Computed values

At the vdW-DF2 level, XeF2 adsorbed on θ-TaN(0001), with a full layer of NH in the places of the next N (coverage 1.12 per nm², reacted: split into Xe (unbound) and 2 × HF (with H from the surface, unbound), 2 Xe-F bonds opened) (remark: not checked against measurements; an idealized termination) shows a reactive adsorption energy from the gas (negative if exothermic) of -3.58 eV. At the HSE06-D3//r2SCAN+rVV10 level, WCl₆ adsorption on OH- and H-covered Si(100)-2×1, one OH and one H per dimer, all OH on the same side of the row (coverage 0.85 per nm², reacted: WHCl6 (with H from the surface, on Si)) (remark: not checked against measurements; the surface is metastable, as it has a lower form; other products may be lower) shows a reactive adsorption energy from the gas (negative if exothermic) of -1.89 eV. According to rev-vdW-DF2//r2SCAN+rVV10, SiMe3Cl adsorbed on AlN(0001), with three F for every four top Al atoms (coverage 1.00 per nm², reacted: split into SiC3H9 (on F) and Cl (on Al), 1 Si-Cl bond opened) (remark: not checked against measurements; the slab has an unscreened polarization field; other products may be lower) has a reactive adsorption energy from the gas (negative if exothermic) of -1.78 eV. According to RPBE-D3//r2SCAN+rVV10, SiH(NMe2)3 adsorbed on fluorinated bixbyite In2O3(111), with 3.4 bridging F per nm² (coverage 0.56 per nm², reacted: split into SiC6H18N3F (with F from the surface, unbound) and H (on O), 1 Si-H bond opened) (remark: not checked against measurements; electrons probably enter the slab's conduction band, so it's sensitive to the cell and method; other products may be lower) has a reactive adsorption energy from the gas (negative if exothermic) of -2.24 eV. At the ωB97M-V//r2SCAN+rVV10 level, Ta(NtBu)(NEt2)3 adsorbed on bare rutile TiO2(110) (coverage 0.65 per nm², reacted: split into TaC12H29N3 (on O) and C4H10N (on Ti), 1 Ta-N bond opened) (remark: not checked against measurements; depends on the slab's thickness; other products may be lower) shows a reactive adsorption energy from the gas (negative if exothermic) of -3.02 eV. According to ωB97M-V//r2SCAN+rVV10, SiH2(NHtBu)2 adsorbed on bare β-Ga2O3(010) (coverage 0.49 per nm², reacted: split into SiC4H11N (on Ga and O) and C4H11N (unbound), 1 Si-H and 1 Si-N bonds opened and 1 N-H bond formed) (remark: not checked against measurements; the surface is metastable, as it has a lower form; other products may be lower) has a reactive adsorption energy from the gas (negative if exothermic) of -3.90 eV. According to r2SCAN+rVV10, O3 adsorbed on GaN(0001), with H on three in four of the top Ga atoms (coverage 0.95 per nm², reacted: split into O2H (with H from the surface, on Ga) and OH (with H from the surface, on Ga), 1 O-O bond opened) (remark: not checked against measurements; the slab has an unscreened polarization field; other products may be lower) has a reactive adsorption energy from the gas (negative if exothermic) of -7.25 eV. At the ωB97M-V//r2SCAN+rVV10 level, acetylacetone (enol) adsorbed on bare amorphous HfO2 (coverage 0.84 per nm², reacted: split into C5H7O2 (on Hf) and H (on O), 1 O-H bond opened) (remark: not checked against measurements; one small patch, and a learned potential made the glass; other products may be lower) shows a reactive adsorption energy from the gas (negative if exothermic) of -2.95 eV. According to r2SCAN+rVV10, SiMe4 adsorbed on bare TiN(111), ending in Ti (coverage 1.08 per nm², reacted: split into SiC4H7 (on Ti) and 5 × H (on Ti), 5 C-H bonds opened) (remark: this method missed its lab check; the slab's magnetism is unchecked; the slab's magnetism is probably much exaggerated; other products may be lower) has a reactive adsorption energy from the gas (negative if exothermic) of -5.45 eV. According to ωB97M-V//r2SCAN+rVV10, O₂/Ge(110):H, with each top-layer Ge bonded to a single H (coverage 0.74 per nm², reacted: split into OH (with H from the surface, on Ge) and O (on Ge), 1 O-O bond opened) (remark: not checked against measurements; other products may be lower) has a reactive adsorption energy from the gas (negative if exothermic) of -3.21 eV. At the ωB97M-V//r2SCAN+rVV10 level, CF2 adsorbed on GaAs(100)-(2×2), ending in As-S pairs (coverage 0.78 per nm², reacted: its C on 1 As and 1 S, inserted into a surface bond, and in the surface 1 As-S bond opened) (remark: not checked against measurements; other products may be lower) shows a reactive adsorption energy from the gas (negative if exothermic) of -1.90 eV. At the HSE06-D3//r2SCAN+rVV10 level, EtSH adsorbed on bare amorphous Al2O3 (coverage 0.90 per nm², reacted: split into C2H5S (on Al) and H (on O), 1 S-H bond opened) (remark: not checked against measurements; one small patch, and a learned potential made the glass; other products may be lower) shows a reactive adsorption energy from the gas (negative if exothermic) of -1.91 eV. At the r2SCAN+rVV10 level, SiH(NMe2)3 adsorbed on bare Ta(110) (coverage 0.81 per nm², reacted: split into SiC6H18N3 (on Ta) and H (on Ta), 1 Si-H bond opened) (remark: this method missed its lab check; other products may be lower) shows a reactive adsorption energy from the gas (negative if exothermic) of -3.79 eV. At the RPBE-D3//r2SCAN+rVV10 level, O₃ on the bare (112̄0) face of 4H-SiC (coverage 0.93 per nm², reacted: split into 3 × O (on Si), 2 O-O bonds opened) (remark: the same calculation in r2SCAN+rVV10 missed its lab check; other products may be lower) shows a reactive adsorption energy from the gas (negative if exothermic) of -9.07 eV. According to rev-vdW-DF2//r2SCAN+rVV10, DEZ/GaSb(110) (clean surface) (coverage 0.63 per nm², reacted: split into ZnC2H5 (on Sb) and C2H5 (on Ga), 1 Zn-C bond opened) (remark: the same calculation in r2SCAN+rVV10 missed its lab check; other products may be lower) has a reactive adsorption energy from the gas (negative if exothermic) of -1.14 eV.